Computed values

formula & symmetry & case & theory & average effective mass of holes with the HSE06 hybrid functional [m_0] & observed \\
\hline
Hg3SbI2Cl & Pm & - & HSE06 with spin-orbit coupling where it matters, averaged at 300 K & 0.29 & - \\
strontium zinc oxide (Sr2Zn3O5) & Immm & - & HSE06 with spin-orbit coupling where it matters, averaged at 300 K, over all directions & 1.31 & - \\
alpha-gallium germanium telluride & - & - & HSE06 with spin-orbit coupling where it matters, averaged at 300 K, over all directions & 0.22 & - \\
BiSe2 & C2/m & - & HSE06 with spin-orbit coupling where it matters, averaged at 300 K & 0.29 & - \\
hexagonal GaTe & P63/mmc & - & HSE06 with spin-orbit coupling where it matters, averaged at 300 K, over all directions & 0.28 & GaTe (monoclinic, C2/m): hole mass 1.34 m_e \\
AgZnInSe3 & Cc & carriers: holes & HSE06 with spin-orbit coupling where it matters, averaged at 300 K, over all directions & 0.62 & - \\
pyrite-type ruthenium(IV) sulfide & Pa-3 & - & HSE06 with spin-orbit coupling where it matters, averaged at 300 K, over all directions & 2.337 & - \\
titanium tin oxide (TiSn4O10) & P-1 & - & HSE06 with spin-orbit coupling where it matters, averaged at 300 K, over all directions & 1.71 & - \\